Q: What does rev-vdW-DF2 give for an ordered monolayer of the silanetriol C12H28O3Si (O-H* + R-Si(OH)3 → O-Si(OH)2R* + H2O, R = dodecyl) on hydroxyl-covered (0001) plane of α-phase Al2O3 with 15.3 × 10¹⁴ bridging OH groups per cm² (3.41 molecules per square nanometre, with 2 in the computational cell) (remark: the silanes aren't cross-linked)?
A: The N_gauche in the tails is 0 per cell, the mean count of surface attachment bonds is 1 per molecule and the mean molecule–substrate silicon–oxygen bond distance is 1.67 angstrom.

Task: estimate the rev-vdW-DF2 result for an ordered monolayer of the alcohol C12H26O (R-OH → RO* + H*, R = dodecyl, H* on a surface anion) on bare monoclinic HfO2(001) (3.79 molecules per nm², 1 per cell).
Answer: N_gauche in the tails 0 per cell, mean count of surface attachment bonds 2 per molecule and mean molecule–substrate oxygen–hafnium bond distance 2.14 angstrom

Task: estimate the rev-vdW-DF2 result for an ordered monolayer of the thiol C12H26S (R-SH → RS* + H*, R = dodecyl, H* on a surface anion) on clean TiO2 anatase (101) (5.17 molecules per square nanometre, with 2 in the computational cell) (remark: protons moved, so the layer isn't quite the equation's product).
Answer: N_gauche in the tails 0 per cell, mean count of surface attachment bonds 1 per molecule and mean molecule–substrate sulfur–titanium bond distance 2.60 angstrom